Computed values

Formula	Symmetry	Method	Result
Rb4(O2)Br3	C2/c, No. 15	r²SCAN+rVV10	average Bader volume of Rb 28.3 Å3; average Bader volume of O 16.2 Å3; average Bader volume of Br 46.2 Å3
SnIrTe	P2_1/c, No. 14	DFT-r2SCAN	average Bader volume of Sn 20.3 Å3; average Bader volume of Ir 21.7 Å3; average Bader volume of Te 26.4 Å3
Ca3PdN	Pm-3m, No. 221	DFT-r2SCAN	average Bader volume of Ca 14.8 Å3; average Bader volume of Pd 45.2 Å3; average Bader volume of N 19.4 Å3
KMgBO3	P2_13, No. 198	DFT-r2SCAN	average Bader volume of K 19.6 Å3; average Bader volume of Mg 4.8 Å3; average Bader volume of B 1.7 Å3; average Bader volume of O 17.3 Å3